DFT results

orthorhombic Fe₅NiAl₆ (Cmmm), (010) surface, d_slab = 6.0 Å by PBEsol+SOC → net moment 0.68 μB/atom
BaSc2Te4 (Cmcm) by DFT-LDA → theoretical gap between filled and empty levels 0.085 eV
triclinic CaPd₂Au₁₀ (P1̄) by DFT (PBEsol) → density of states within about 0.4 eV of the Fermi level 0.353 states/eV per atom
orthorhombic NiAuSn₈Sb₁₀ (Cmmm) by PET-OMat-S (machine-learned potential) → bulk modulus 51 GPa
tetragonal SrZnSb₂ (P4/nmm), neutral antimony antisite on the zinc site, periodic cell with 32 atoms by HSE06 hybrid DFT (remark: doubtful) → density of states within about 0.4 eV of the Fermi level 0.216 states/eV per atom
tetragonal YAgS₂ (P4̄2₁m) by MS1 → hole mass (harmonic mean over directions) 0.671 m_e
Hg2Zn3Te5 (R3m), (11-20) surface, 8.8 Å film by DFT (PBEsol) → electron affinity 3.90 eV
rhombohedral In₇P₆As (R3m), sulfur on the phosphorus site (site 6 of 6), doped with 5.56% sulfur by r²SCAN+rVV10 → theoretical widest gap near the Fermi level 0.474 eV, theoretical gap between filled and empty levels 0.000 eV
Y2AgSe (Cmcm), (001) surface, 8.3 Å film by HSE06 hybrid DFT → density of states within about 0.2 eV of the Fermi level 0.537 states/eV per atom
tetragonal ordered Zr₀.₇₅Ti₀.₂₅N (I4/mmm), (100) surface, d_slab = 4.5 Å by DFT (PBEsol) → work function 2.54 eV
La2InGe (Amm2), neutral Ge vacancy, 28-atom cell, from the pure elements by vdW-DF-C09 (remark: doubtful: it includes the strain energy of another functional's geometry) → defect formation energy 2.93 eV
cubic Cr₂Pt₆B (Fm3̄m), (111) surface, d_slab = 4.6 Å by DFT (PBEsol) → spin polarisation near the Fermi level 61.79 %
tetragonal YAu₄Sn (P4/mmm) by r2SCAN meta-GGA → lattice constant a 3.707 Å, lattice constant c 8.964 Å, density 13.42 g/cm³, mean distance to the nearest neighbour 2.976 Å, shortest distance between two atoms 2.969 Å
monoclinic Sc₂GaAlN₄ (C2/m), (010) surface, d_slab = 4.6 Å by HSE06 hybrid DFT → mean distance to the nearest neighbour 1.974 Å, distance between the film's outermost nuclei 3.108 Å, shortest distance between two atoms 1.854 Å
tetragonal ordered InP₀.₂As₀.₈ (I4/mmm), (110) surface, d_slab = 11.2 Å by MACE-MPA-0 (machine-learned potential) → surface energy 0.24 J/m2
tetragonal Ni₉Ge₂As (P4/mmm), silicon on the germanium site, site fraction 1/8 by r²SCAN+SOC → substitution energy -0.73 eV
Sc2InGa4AlAs8 (Pm) by PET-OMat-S (machine-learned potential) → shear modulus (Hill average) 20.42 GPa, Young's modulus (Hill average) 54.50 GPa, highest zone-centre vibration of the computed cell 334.6 cm⁻¹, energy of mixing from In3Ga4AlAs8 and Sc3Ga4AlAs8 in the Pm structure 6.304 meV/atom, Poisson's ratio (Hill average) 0.335, longitudinal speed of sound in a polycrystal 4.293 km/s
tetragonal CaNb₂Ru₃ (P4/mmm) by SevenNet-l3i5 (machine-learned potential) → elastic constant C44 34.33 GPa, Poisson's ratio (Hill average) 0.342, longitudinal speed of sound in a polycrystal 4.564 km/s, transverse speed of sound in a polycrystal 2.239 km/s, elastic Debye temperature 289.5 K
Sc6TaO12 (R-3) by r2SCAN meta-GGA → lattice constant a 9.285 Å, lattice constant c 8.726 Å, density 4.914 g/cm³, mean distance to the nearest neighbour 2.022 Å, shortest distance between two atoms 1.983 Å
YAgSe2 (P-3m1), (10-10) surface, 13.9 Å film by MACE-MPA-0 (machine-learned potential) → surface energy 0.55 J/m2
CaPtZn₃, (110)-oriented film, ~10 Å slab cut parallel to the {112} planes of the tetragonal parent structure by DFT (PBEsol) → lattice constant a 5.701 Å, lattice constant b 6.235 Å, mean distance to the nearest neighbour 2.570 Å, height between the outermost atoms 8.207 Å
Ca2InGaPN (Imm2) by MACE-MPA-0 (machine-learned potential) → highest zone-centre vibration of the computed cell 624.0 cm⁻¹, energy of mixing from Ca2InGaN2 and Ca2InGaP2 in the P4mm structure 79.45 meV/atom
Hf3C2Sb (P63/mmc), neutral C interstitial, 36-atom cell by HSE06 hybrid DFT → density of states within about 0.4 eV of the Fermi level 0.259 states/eV per atom
tetragonal BaGaAl (P4/nmm), (100) surface, d_slab = 4.4 Å by PBEsol+D3(BJ) → ionization energy 2.77 eV
AgCuNiSn (Ama2), (010) surface, 4.5 Å film by DFT (PBEsol) → density of states within about 0.2 eV of the Fermi level 0.507 states/eV per atom
monoclinic RbBS₃ (P2₁/c), (001) surface, d_slab = 11.2 Å by DFT (PBEsol) → theoretical band gap 2.14 eV
monoclinic In₃PAsSb (Pm) by DFT (PBEsol) → bulk modulus 53 GPa
trigonal ZrTi₂Sn₂S₁₀ (P3m1), neutral zirconium antisite on the titanium site (site 2 of 2), periodic cell with 45 atoms by HSE06+D3(BJ) → theoretical widest gap near the Fermi level 1.274 eV, theoretical gap between filled and empty levels 1.274 eV
monoclinic Ca₃Au₄Ge₂ (C2/m), (001) surface, d_slab = 15.9 Å by r2SCAN meta-GGA → work function 3.65 eV
tetragonal Mg₃Zr₄ (I4/mmm) by HSE06 hybrid DFT → theoretical band gap 0.00 eV
trigonal TiSi₂ (P3₂12), niobium on the titanium site, site fraction 1/9 by HSE06 hybrid DFT (remark: doubtful: it includes the strain energy of another functional's geometry) → substitution energy -0.29 eV
TiTaAl4 (Cmcm) by MACE-MPA-0 (machine-learned potential) → shear modulus (Hill average) 77.70 GPa, Young's modulus (Hill average) 197.8 GPa, Poisson's ratio (Hill average) 0.273, longitudinal speed of sound in a polycrystal 6.494 km/s, transverse speed of sound in a polycrystal 3.630 km/s, elastic Debye temperature 479.4 K